We ran r²SCAN with half a core hole on an O atom (neighbours Ga at 1.89 Å (which has 5 O), Zn at 1.93 Å (4 O), Zn at 1.95 Å (4 O), Zn at 2.20 Å (5 O)) in a-InGaZnO4 at a low density of 5.53 g/cm³ (no defects, quench #3, broadening = 1 eV, energy calibrated to expt. ZnO peak) (remark: not checked against measurements; a learned potential made the glass) and found that its peak cross-section of the O K-edge absorption (1st of 3 peaks) is 1.47 Mb, its peak cross-section of the O K-edge absorption (2nd of 3 peaks) is 0.71 Mb and its peak cross-section of the O K-edge absorption (3rd of 3 peaks) is 0.53 Mb.

When gaseous ZrCpF2 (name: (cyclopentadienyl)difluorozirconium) is calculated with ωB97M-V//ωB97X-D3(BJ), the change in the cation's energy on relaxing from the neutral's geometry is -0.10 eV and the change in the anion's energy on relaxing from the neutral's geometry is -0.06 eV.

When the gas-phase dissociative ionization e⁻ + 2-C4F8 → CF3CFCFCF2 + F⁺ + 2 e⁻ (parent molecule: (E)-octafluoro-2-butene) is calculated with ωB97M-V//ωB97X-D3(BJ), the thermochemical threshold energy at 0 K is 22.28 eV.

We ran PBEsol ΔSCF on r²SCAN+rVV10 geometries on a Si atom (in Cl2Si; bonded to 2 Cl, and to 2 Co of the surface) of reacted SiH2Cl2 (split into Cl2Si (on Co) and 2 × H (on Co)) on clean Co(0001) surface (1.19 nm⁻² coverage) (remark: not checked against measurements; other products may be lower) and found that its core-level Si 2p3/2 binding-energy shift (relative to Si bonded to 2 H and 2 Cl in gaseous SiH2Cl2, after adding the adsorbate-free surface's work function) is -3.16 eV.

We ran HSE06 + transition-state theory with r²SCAN prefactors on interstitial H in amorphous In-Ga oxide (In:Ga = 1:2) (180-atom sample no. 4) (remark: a learned potential made the glass; the activation energy is too high, to judge by measurements) and found that its activation energy of the defect's diffusivity (charge +1, 100 to 400 °C) is 1.50 eV and its log10 of the diffusivity's Arrhenius prefactor in cm²/s (charge +1, 100 to 400 °C) is -1.8.

When silicon atoms randomly occupying palladium lattice sites in Pd2Si (dipalladium silicide) (space group P-62m) (mean over directions with stationary atoms, defect-to-lattice-site ratio 12.2:100, or 18% of the palladium positions) is calculated with r²SCAN + Kubo-Greenwood on PBEsol geometries (remark: not checked against measurements; part may come from the host's own distortion; the lattice partly rebuilt itself on relaxing; a cell changed shape, which a film might not allow), the residual resistivity is 163 μΩ cm and the residual resistivity per defect concentration is 13 μΩ cm per % of sites.

We ran harmonic transition-state theory on rev-vdW-DF2 on the reaction SiBr2Cl* → SiBr2* + Cl* on Si-terminated tetragonal MoSi2(112) (remark: this method missed its lab check on barriers; the saddle has no imaginary mode on a rigid slab) and found that its log10 of the forward rate constant in s⁻¹ (200 °C) is 10.5, its log10 of the forward rate constant in s⁻¹ (300 °C) is 10.9, its log10 of the forward rate constant in s⁻¹ (400 °C) is 11.1 and its log10 of the backward rate constant in s⁻¹ (300 °C, per site at unit coverages) is 7.4.

When the gas-phase dissociative ionization e⁻ + AlMe2(O2CH) → AlMe(O2CH)⁺ + CH3 + 2 e⁻ is calculated with PBE0-D3(BJ)//ωB97X-D3(BJ) (remark: not checked against measurements), the thermochemical threshold energy at 0 K is 9.94 eV.

When the aqueous cleavage of the Ge-H bond of Ge(GeH3)2(SiH3)-H (a cluster model of SiGe) by HF (3 further explicit waters, etchant at 1 mol/L, direct path with no adduct) is calculated with ωB97M-V/SMD//B3LYP-D4 (remark: this method missed its lab check), the Gibbs energy of the reactant complex relative to the separated reactants (25 °C) is 28.0 kJ/mol, the Gibbs energy of the transition state relative to the separated reactants (Ge-F forms, Ge-H breaks and H transfer, 25 °C) is 147.4 kJ/mol and the Gibbs energy of the product complex relative to the separated reactants (25 °C) is 20.7 kJ/mol.

When H at an interstitial site in diamond (carbon) (most stable geometry for each charge state) is calculated with HSE06, the transition level above the valence band top at a hydrostatic volume change of -1.5% (+1/0) is 1.651 eV, the transition level above the valence band top at a hydrostatic volume change of +1.5% (+1/0) is 1.527 eV, the transition level above the valence band top at -2% biaxial strain in the (001) plane in the most favourable orientation (+1/0) is 1.606 eV, the transition level above the valence band top at +2% biaxial strain in the (001) plane in the most favourable orientation (+1/0) is 1.203 eV, the transition level above the valence band top at -1% strain under uniaxial stress along [110] in the most favourable orientation (+1/0) is 1.507 eV and the transition level above the valence band top at +1% strain under uniaxial stress along [110] in the most favourable orientation (+1/0) is 1.432 eV.

We ran r²SCAN+rVV10 on a freestanding (-111)-oriented monoclinic HfO2 (P21/c) thin film with a thickness of 6 cation layers (bare slab, 1 Be_Hf + 1 V_O per 44 Å² cell, Be in the 2nd cation layer) (remark: not checked against measurements) and found that its solution energy (taking up wurtzite BeO and giving off monoclinic HfO2) is 2.918 eV per Be and its change on doping in the vacuum-level step (face near the dopants minus far face) is -0.02 eV.

When gaseous SbPhCl2 (name: dichloro(phenyl)antimony) is calculated with ωB97M-V//ωB97X-D3(BJ), the Sb 5p share of the extra electron's orbital in the relaxed anion is 77 %, the Cl 3p share of the extra electron's orbital in the relaxed anion is 11 %, the C 2p share of the extra electron's orbital in the relaxed anion is 10 % and the root-mean-square radius of the extra electron's orbital in the relaxed anion is 2.2 Å.

When one Kr atom on substrate-free graphene with a hexagonal six-vacancy cluster and O_C substitutions at its 6 rim sites (at the physisorption minimum) is calculated with r²SCAN+rVV10, the distance from the sheet's mid-plane is 2.19 Å, the lateral distance from the defect's centre is 0.00 Å, the Bader charge of Kr is 0.01 e, the shortest distance from the guest Kr to the sheet's O is 3.58 Å, the largest displacement of an atom of the sheet is 0.01 Å and the net spin moment is 0.00 μB.

We ran transition-state theory on ωB97M-V//r²SCAN+rVV10 on Mo(C6H6)2 adsorbed on amorphous Al2O3 surface bearing 7.2 OH groups per nm² (A = 1.11 nm², P = 10 Pa) (remark: not checked against measurements; a structure isn't fully relaxed; one patch of a glass that a learned potential made; the slab has a lower form) and found that its log10 of the equilibrium fractional coverage by the intact molecule, ignoring reactions (250 °C) is -3.9.

When a surface Zr atom (bonded to 5 N; 0.1 Å below the surface's top heavy atom; one of 13 alike) of bare ZrN(100) is calculated with r²SCAN ΔSCF on r²SCAN+rVV10 geometries (remark: its lab check passed, but had no case like this), the core-level Zr 3d5/2 binding-energy shift (relative to the substrate's own line) is 0.14 eV, the initial-state part of the Zr 3d5/2 shift (relative to the substrate's own line) is 0.26 eV and the final-state (screening) part of the Zr 3d5/2 shift (relative to the substrate's own line) is -0.12 eV.

We ran RPBE on rescaled r²SCAN geometries (VASP) on La on Al's site at the coherent twin boundary on (111) in Al (space group Fm-3m) (remark: not checked against measurements; the reference site may not be converged) and found that its segregation energy (on the site nearest the fault plane, negative if bound) is -0.159 eV and its segregation energy (on the lowest site near the fault, negative if bound) is -0.156 eV.